Simulation summary

formula & symmetry & system & theory & remark & result \\
\hline
polar orthorhombic (Pca21) HfO$_{2}$ with Al on 6.25% of the cation sites and compensating vacancies on 1.56% of the O sites & - & (001) film at +1% biaxial strain, one quasi-random Hf30Al2O63 cell, single domain, axis 1 the long one and 3 along the polarization as counted from fluorite & r2SCAN+rVV10 & not checked against measurements & elastic constant C11 300 GPa; elastic constant C22 387 GPa; elastic constant C33 394 GPa; elastic constant C23 128 GPa; elastic constant C13 91 GPa; elastic constant C12 105 GPa \\
amorphous ternary oxide containing indium and zinc in a mole ratio of 1 to 5 & - & O atom (bonded to 1 In and 3 Zn; 3.59 Å from the defect) at an O vacancy holding one H (charge -1; as H on metal; the missing O was bonded to 4 Zn; nearest metals Zn at 1.8 Å, Zn at 1.9 Å, Zn at 2.1 Å, Zn at 2.7 Å and Zn at 3.1 Å) & HSE06 on r2SCAN geometries & such values missed their lab check; a learned potential made the glass; it may ionize in a larger cell; metals trap two of the electrons, and in HSE06 such forms are almost never as stable as charge +1 & quadrupole coupling C_Q of ¹⁷O -3.07 MHz \\
YAl$_{3}$N$_{4}$ & Cm, #8 & titanium atom occupying an aluminum lattice site (TiAl), an ordered alloy, on the 2a site with 4 N neighbours at a mean 1.95 Å & DFT-HSE06 & - & distance from the Ti atom to its nearest neighbour, N (charge +1) 1.84 Å; displacement of the Ti atom from the lattice site (charge +1) 0.09 Å; distance from the Ti atom to its nearest neighbour, N (charge 0) 1.97 Å; displacement of the Ti atom from the lattice site (charge 0) 0.11 Å \\
HCOOH adsorbed on bare Ru(0001) & - & coverage 0.99 per nm², intact & rev-vdW-DF2 & at best metastable, as a reacted form is lower in r2SCAN+rVV10 & shortest bond from adsorbate O to surface Ru 2.17 Å \\
alpha-MoO3 & Pnma & interstitial K & DFT-HSE06 & a lower state may be missing; the host's gap is unsure; this method missed its lab check & transition level above valence band (+1/0) 3.21 eV; transition level below conduction band (+1/0) 0.25 eV \\
SiOCN (amorphous, 11 at% H, model formula Si$_{40}$O$_{40}$N$_{18}$C$_{10}$H$_{14}$) & - & reaction Si-O + H2O → Si-OH + H-O of one molecule with one Si-O bond, at one 1.68 Å bond picked for a low transition state, with the attacked Si bonded to 2 O and 2 C, and the leaving O to 2 Si at an angle of 133° to the bond & transition-state theory on r2SCAN+rVV10 & not checked against measurements; the glass is a bond-switching model; the attacked bond doesn't fully break; no tunnelling or back reaction & log10 of the prefactor in s⁻¹ (including the zero-point term, 25 °C) 14.3; log10 of the rate constant in s⁻¹ (once the molecule is beside the bond, 400 °C) 8.6; log10 of the rate per bond in s⁻¹ (in equilibrium with the gas at 1 bar, 400 °C) 1.9; log10 of the prefactor in s⁻¹ (including the zero-point term, 400 °C) 13.5; log10 of the rate constant in s⁻¹ (once the molecule is beside the bond, 900 °C) 10.4; log10 of the rate per bond in s⁻¹ (in equilibrium with the gas at 1 bar, 900 °C) 3.2 \\
clean Cu(111) surface & - & reaction [C4H9S]* + Hf(OiPr)4 → OiPr* + [C4H9S]Hf(OiPr)3* (Hf(OiPr)4 = tetraisopropoxohafnium) at a full inhibitor layer of butanethiol (bound by BuSH → C4H9S* + ½ H2; 6.1 per nm²), 1.48 nm² cell & r2SCAN+rVV10 & not checked against measurements; a product has no bond to the surface, and might desorb; a surface atom is drawn up, over an unknown barrier & reaction energy (from the separated reactants to the adsorbed products) 2.51 eV \\
aqueous reaction H2O + H8Si4 (SMILES [SiH2]1[SiH2][SiH2][SiH2]1) → SiH2(OH)(SiH2SiH2SiH3) & - & undissociated molecules at 1 mol/L in pure water, no explicit solvent & ωB97M-V/C-PCM//B3LYP-D4 & checked against only a few measurements & Gibbs energy of reaction at 25 °C -96.9 kJ/mol \\
hydroxylated m-ZrO$_{2}$(-111) with 4.5 × 10¹⁴ bridging OH/cm² & - & reaction O-[C3H9Si]* + MoCl5 → O-MoCl4* + [C3H9Si]Cl at a full inhibitor layer of (dimethylamino)trimethylsilane (bound by SiMe3(NMe2) + H* → SiC3H9* + C2H7N; 3.0 per nm²), less one molecule per cell,, 1.33 nm² cell, gas at 10 Pa & transition-state theory on r2SCAN+rVV10 & not checked against measurements; an unconfirmed saddle; other bonds change too; with estimated vibrations & log10 of the net rate per site in s⁻¹, ignoring competing reactions (250 °C) 1.2; log10 of the net rate per site in s⁻¹, ignoring competing reactions (400 °C) 3.4; log10 of the net rate per site in s⁻¹, ignoring competing reactions (550 °C) 3.0 \\
gas-phase reaction SeMe(NiPr2) → SeMe + NiPr2 & - & - & r2SCAN-D4//PBE0-D3(BJ) & not checked against measurements & bond dissociation enthalpy at 298 K 171.1 kJ/mol \\
gas-phase dissociation 2-C5F8 → CF3CCCF2CF2 + F & - & parent molecule: octafluoro-2-pentyne & B2GP-PLYP-D3(BJ)//ωB97X-D3(BJ) & not checked against measurements & bond dissociation energy at 0 K 5.21 eV \\
a 5-atom Ir cluster on a free monolayer of MoS2, with one top S in 16 missing & - & lowest flat-lying form & r2SCAN+rVV10 & - & shortest Ir-Ir distance within the cluster 2.46 Å; shortest distance to a surface S atom 2.15 Å; net Bader charge on the cluster 0.08 e; net Hirshfeld spin moment on the cluster 0.8 μB; adhesion energy against the free cluster frozen in this shape (positive if bound) 9.46 eV \\
the gas-phase reaction Si(iPr)4 → Si(iPr)3 + iPr & - & - & r2SCAN-D4//PBE0-D3(BJ) & - & bond dissociation enthalpy at 298 K 303.0 kJ/mol \\
α-cristobalite SiO2(101) with 4.9 single silanols per nm² & - & C atom (in C7H9Ru; bonded to H, 2 C and Ru; one of 4 alike) of the adsorbed product of the step O-H* + Ru(EtCp)(dmpd) → O-Ru(EtCp)* + Hdmpd (dmpd = 2,4-dimethylpentadienyl), coverage 0.61 per nm² & r2SCAN ΔSCF on r2SCAN+rVV10 geometries & its lab check passed, but had no case like this; the product may have lower forms & core-level C 1s binding energy (from the vacuum level of the adsorbate-free surface, calibrated to one measured line) 290.35 eV \\
aqueous GeH$_{2}$(SiH$_{3}$)-OH + F⁻ reaction (Ge–O cleavage, SiGe cluster model) & - & 3 further explicit waters, etchant at 1 mol/L, associative path & PBE0-D3(BJ)/SMD//B3LYP-D4 & this method missed its lab check; no saddle was found, so a constrained structure stands in for it & Gibbs energy of the first transition state relative to the separated reactants (Ge-F forms, 25 °C) 45.8 kJ/mol; Gibbs energy of the third transition state relative to the separated reactants (Ge-O breaks, 25 °C) 82.3 kJ/mol \\
amorphous InGaZnO4 of low density (4.75 g/cm³) & - & In atom (with a share of the trapped electrons; neighbours O at 2.16, 2.34 and 2.46 Å; nearest metal Zn at 2.99 Å; 2.49 Å from the defect) at interstitial H (charge -1; as a hydroxyl; nearest metals Ga at 2.4 Å, In at 2.5 Å, In at 2.6 Å, In at 2.8 Å and Ga at 3.0 Å) & HSE06 ΔSCF on r2SCAN geometries & not checked against measurements; a learned potential made the glass; it may ionize in a larger cell; metals trap two of the electrons, and in HSE06 such forms are almost never as stable as charge +1; without the cell's charged background, about 0.2 eV higher per unit of positive charge & core-level In 3d binding-energy shift (relative to its element's mean in the defect-free film) -1.12 eV \\
Si(110), with one H on each top Si atom & - & etch step (*Si)(*SiH)2SiH + HF(g) + NH3(g) → (*Si)(*SiH)2SiF + H2(g) + NH3(g) (HF replacing H, with NH3 as the proton's relay), 1.25 nm² cell & rev-vdW-DF2//r2SCAN+rVV10 & not checked against measurements & co-adsorption energy of both molecules before reaction (negative if bound) -0.86 eV; reaction energy (from the separated reactants to the separated products) -0.98 eV; reaction energy (from the separated reactants to the adsorbed products, before desorption) -1.22 eV; desorption energy of both gaseous products 0.24 eV \\
rock salt-type GaN:Mg,Ti (12.5% Mg, 12.5% Ti, relative to all cations) & - & stress-free, one quasi-random Ga36Mg6Ti6N48 cell & HSE06 on r2SCAN+rVV10 geometries & not checked against measurements & highest filled level relative to the wurtzite phase's (aligned at the anions) -0.08 eV; lowest empty level relative to the wurtzite phase's (aligned at the anions) -0.05 eV \\
Ir(111), with a quarter layer of O in fcc hollows (2×2) & - & C atom (in CH3Ga; bonded to 3 H and Ga) of reacted GaMe3 (split into CH3Ga (on Ir) and 2 × CH3 (on Ir)), coverage 0.98 per nm² & RPBE ΔSCF on r2SCAN+rVV10 geometries & its lab check passed, but had no case like this; other products may be lower & core-level C 1s binding energy (from the Fermi level, calibrated to one measured line) 283.80 eV \\
w-GaN:(Zn,O) with Zn substituting 2.08% of cations and O substituting 2.08% of anions & - & stress-free, one quasi-random Ga47ZnN47O cell, uniform polarization reversal through the layered hexagonal structure & r2SCAN+rVV10 & - & spontaneous polarization (half the charge switched along c) 133.1 μC/cm²; mean travel of the anions relative to the cations 1.277 Å; effective charge of an anion over its travel -2.95 e \\
gas-phase EI fragmentation pathway TaF$_{5}$(C$_{2}$H$_{4}$) + e⁻ → TaF$_{4}$(C$_{2}$H$_{4}$) + F⁺ + 2e⁻ & - & - & r2SCAN-D4//ωB97X-D3(BJ) & not checked against measurements & thermochemical threshold energy at 0 K 23.11 eV \\
amorphous mixed oxide of indium, gallium and zinc in the atomic proportions 5:1:6 & - & Zn atom (neighbours O at 1.89, 1.89 and 1.92 Å; H at 1.77 Å; nearest metal Zn at 2.79 Å; 1.77 Å from the defect) at interstitial H (charge 0; as H on metal; nearest metals Zn at 1.8 Å, Zn at 1.8 Å, Zn at 1.8 Å, In at 2.9 Å and Zn at 3.3 Å) & HSE06 on r2SCAN geometries & a learned potential made the glass; the structure isn't a minimum in HSE06; the isotropic part lacks core polarization; this form is never the stable one in HSE06 & isotropic ⁶⁷Zn hyperfine coupling -34.9 MHz; principal ⁶⁷Zn hyperfine value (smallest in size) -22.0 MHz; principal ⁶⁷Zn hyperfine value (middle in size) -36.1 MHz; principal ⁶⁷Zn hyperfine value (largest in size) -46.6 MHz \\
HfZrO4 & P-1 & Cu on Zr's site, an ordered alloy & DFT-r2SCAN & this charge state isn't settled & Bader charge of the Cu atom (defect charge -1) 1.45 e \\
non-crystalline Si$_{3}$N$_{4}$ with 4.3 surface NH$_{2}$ and 4.3 surface NH per square nanometer & - & bis(ethylcyclopentadienyl)ruthenium adsorbed on a full inhibitor layer of acetic acid (bound by AcOH + NH2* → C2H3O2* + NH3; 4.3 per nm²), 1.16 nm² cell & transition-state theory on optB88-vdW//r2SCAN+rVV10 & not checked against measurements; one patch of a glass that a learned potential made; the slab has a lower form; with estimated vibrations & Arrhenius activation energy of molecular desorption (250 °C) 0.93 eV; log10 of the rate constant of molecular desorption in s⁻¹ (150 °C) 7.1; log10 of the rate constant of molecular desorption in s⁻¹ (250 °C) 9.3; log10 of the rate constant of molecular desorption in s⁻¹ (350 °C) 10.7 \\